r²SCAN+rVV10 run on mono-Cl-terminated Si(100)-(2×1) (one Cl bonded to each dimer atom), etch step (*O)2(*SiCl)SiCl + Cl(g) → (*O)2SiCl2 + *SiCl• (Cl• breaking the Si-Si dimer bond; O inserted in two of its back bonds), lateral cell area of 1.18 nm² (remark: its electronic state is in doubt) finished: product-state length of the new Si-Cl bond = 2.00 Å